First-principles data

CuMn2O5 (space group C2/c) was studied in r2SCAN+U+rVV10, where its gain of a spin spiral over the lowest collinear order equals 0.0 meV per magnetic atom, its share of a twist's cost that competing couplings take away equals 5 %, its angle from collinear of the spiral's nearest spins that turn equals 0.00 ° and its twist of the spin spiral equals 0 ° per nm.
Within r2SCAN, Fe3Ir4 (space group C2/m) is found to have a gain of a spin spiral over the lowest collinear order of 0.0 meV per magnetic atom, a twist of the spin spiral of 0 ° per nm and an angle from collinear of the spiral's nearest spins that turn of 0.00 °.